Simulation summary

* monoclinic PbSn4Se5 (C2/m, No. 12), neutral Pb_Se (next to 2 Pb and 4 Sn), 30-atom cell, from the pure elements: DFT (r2SCAN) E_form 2.25 eV
* Ti5V7 (P-3m1): PET-OMat-S (machine-learned potential) formation energy per atom 0.08 eV atom⁻¹
* tetragonal LaIrRhSb2 (P4/nmm, No. 129): DFT (PBEsol) formation energy per atom -0.77 eV atom⁻¹
* monoclinic LaThPt4Si4 (C2/m, No. 12), As_Si (site 2 of 2), 1 in 12: hybrid DFT (HSE06) (remark: doubtful: it includes the strain energy of another functional's geometry) substitution energy -0.39 eV